crystal	case	method	remark	ETS − EIS, with the adsorbed reactant as initial state [eV]
decomposition of surface-bound Si2H6 to surface-bound SiH3SiH2 and H on Mo(110) with 1.7 coadsorbed (CH3)3CN per nm²	A = 1.75 nm²	RPBE//rev-vdW-DF2	an adsorbed state may be short-lived; only a state on top of the layer, and a chemisorbed one may have been missed; it may split as it lands; the saddle is mainly another motion than the bond's breaking; the reactant is unbound in this method, so this means little	0.38
the reaction Ru(cymene)* → Ru* + cymene* on Ru(10-15)	cymene: p-cymene	rev-vdW-DF2	this method missed its lab check; DFT didn't follow the whole path; an earlier saddle may be higher	1.27